DFT results

formula, space group, method, energy of formation [eV/atom]
SiSe, No. 53, r²SCAN+rVV10, -0.31
LaCu2Al5, Immm, r2SCAN meta-GGA, -0.42